Simulation summary

formula, space group, functional, remark, highest zone-center phonon [cm-1]
monoclinic La2In3Sn, Cm, PBEsol, without LO-TO splitting, 162